Calculated properties

Calculations on Cr2CoSe4 (110) (space group No. 12) (10.2 Å film) with HISS yield a net magnetic moment of 1.00 μB per atom.

Calculations on the (110) surface of FeNi5 (space group P4/mmm) (3.5 Å film) with hybrid DFT (HSE06) yield a net magnetic moment of 1.31 μB per atom.

Calculations on Ni4Rh (101) (space group No. 87) (9.0 Å film) with r2SCAN+rVV10 yield a net magnetic moment of 0.86 μB per atom.

With hybrid DFT (HSE06), we obtain for a (100) film of MoCo2Pt (about 7 Å thick, with Rh for the outermost Co) a net magnetic moment of 0.36 μB per atom.

Calculations on a thin film exposing the (100) face of Ni4Pd4Rh (about 8 Å thick (on the ordered crystal's own axes), with Co for the outermost Ni) with BEEF-vdW yield a net magnetic moment of 0.86 μB per atom.

Calculations on FeMnAs (10-10) (space group No. 189) (10.7 Å film) with hybrid DFT (HSE06) yield a net magnetic moment of 2.04 μB per atom.

Calculations on Co3Fe4 (100) (space group No. 139) (5.6 Å film) with hybrid DFT (HSE06) (remark: doubtful: the cells may be in different spin or electronic states, so their differences needn't come from the stated change) yield a net magnetic moment of 2.64 μB per atom.

With DFT (r2SCAN), we obtain for CuMn5Ge2 (space group No. 38) a net magnetic moment of 1.71 μB per atom.

Calculations on AuCo2Zr3 (space group No. 123) with HSE12s yield a net magnetic moment of 0.45 μB per atom.

Calculations on the (100) surface of CoAg2Al2 (space group I4mm) (11.8 Å film) with r2SCAN+rVV10 yield a net magnetic moment of 0.22 μB per atom.

With DFT (PBEsol), we obtain for the (110) surface of inverse Heusler Mn2FeAl (space group F-43m) (8.0 Å film) (remark: doubtful) a net magnetic moment of 0.49 μB per atom.

With r2SCAN+rVV10, we obtain for Ni3Pd2Co3 (space group No. 160) a net magnetic moment of 1.09 μB per atom.